Within DFT (PBE), the Y-Cu-Be compound Y2Cu6Be11 [R-3m] is found to have a magnetic moment of 0.0 μB/atom.
Within r2SCAN meta-GGA, Na8Zn2Tl3In3 [R3m] is found to have a magnetic moment of 0.0 μB/atom.
Within r2SCAN meta-GGA, the tantalum rhenium telluride TaReTe [F-43m] is found to have a magnetic moment of 0.0 μB/atom.
the zirconium iridium boride Zr2Ir6B [Fm-3m] was studied in DFT (PBEsol), where its magnetic moment equals 0.0 μB/atom.